DFT results

At the HSE06 level, Au2 Br4 K5 Rb1 (C2, no. 5) shows a theoretical VBM–CBM gap of 3.79 eV. According to HSE06, the (100) surface of Li2SrAsH (Cmcm) (4.2 Å film) has a theoretical direct gap E_g,dir of 2.086 eV. According to PBEsol, Hg_In in Al4 Au3 Ca2 In1 (P-4m2, no. 115) (1 in 4) has a DOS within ~0.4 eV of E_F of 0.414 states/eV per atom. According to LDA, a sheet of Hf3 Se10 Ti2 (C2/m, no. 12) (2 layers) has a DOS within ~0.2 eV of E_F of 0.189 states/eV per atom. At the r²SCAN level, Ag8SiGe3S12 (P1) (remark: doubtful: the cell and its end members may not have kept one structure) shows an Ag2SiS3–Ag2GeS3 mixing energy (P21/c endmembers as reference) of 0.568 meV/atom. At the PBEsol level, the C1 Hf3 Si1 (110) surface (Cmcm, no. 63) (9.7 Å film) shows a DOS within ~0.2 eV of E_F of 0.658 states/eV per atom. At the r²SCAN level, Cu1 Ni3 Ru2 W2 (Fmmm, no. 69) shows a K_0 of 276 GPa. At the r2SCAN+D3(BJ) level, neutral V_Zr (next to 6 S) in Hf3 S6 Se4 Zr2 (P3m1, no. 156) (45-atom cell) shows an average outward displacement of the defect's nearest neighbors of -0.223 angstrom and a maximum displacement of a host atom from its unrelaxed position of 1.032 angstrom. At the r²SCAN level, BaAg2SnTe2SSe (P1) shows a conduction-band effective mass of 0.44 m_e. According to HSE12s, a (100) film of As5 Sc4 Ti1 (about 8 Å thick ({310} on the underlying cubic axes), with Mg for the outermost Sc) has a work function of 4.85 eV. At the SOGGA level, the (101) surface of Zr2Co2Sn (P4/mbm) (11.9 Å film) shows a work function of 3.62 eV. According to r²SCAN, potassium manganese chloride (P4/mbm, no. 127) (remark: not the ground state; doubtful) has a conduction-band effective mass of 1.32 m_e. According to r²SCAN, Al2 As5 Ga2 In1 (Cm, no. 8) has a DOS within ~0.4 eV of E_F of 0.431 states/eV per atom. According to HSE06, a sheet of Bi1 Ga1 Sb2 Se6 (Cm, no. 8) (3 layers) (remark: doubtful) has an electron affinity χ of 4.96 eV. According to MACE-MPA-0 (machine-learned potential), neutral V_As (site 1 of 4) in As4 Ga7 P3 (Imm2, no. 44) (28-atom cell, from the pure elements) has an energy of formation of 2.64 eV. According to PBEsol, the F6 Ni1 Pd1 (10-10) surface (R-3, no. 148) (7.1 Å film) has a theoretical VBM–CBM gap of 0.00 eV. At the PBEsol level, the In1 S1 Sc2 (11-20) surface (R3m, no. 160) (8.8 Å film) shows a work function of 2.97 eV. At the HSEsol level, the Cd2 Hg2 Mg1 S5 (100) surface (Imm2, no. 44) (8.2 Å film) shows a theoretical direct gap E_g,dir of 2.064 eV. At the r²SCAN level, Mg5 S1 Se3 Te1 (Cm, no. 8) shows a hole effective mass (harmonic mean over directions) of 0.715 m_e and a Mg5Se4Te–Mg5S4Te mixing energy (I4/m endmembers as reference) of 3.608 meV/atom. At the r²SCAN level, the Ge1 Ni1 Pd1 Si1 (100) surface (Pmn21, no. 31) (6.7 Å film) shows a work function of 4.61 eV. According to PBEsol, Cr4 Ni1 V5 (P4/mmm, no. 123) has a DOS within ~0.2 eV of E_F of 1.038 states/eV per atom. According to r²SCAN, hafnium germanate (P4/nbm, no. 125) (remark: doubtful: the cell and its end members may not have kept one structure) has a GeO2–HfO2 mixing energy (Pbcn endmembers as reference) of 10.30 meV/atom. According to PBEsol, Te_Br in Br1 Cs2 I5 Ta1 (I4mm, no. 107) (1 in 4) has a DOS within ~0.4 eV of E_F of 0.626 states/eV per atom. According to MS2, Hg1 Pb1 Te2 (P4/mmm, no. 123) has a theoretical VBM–CBM gap of 0.00 eV.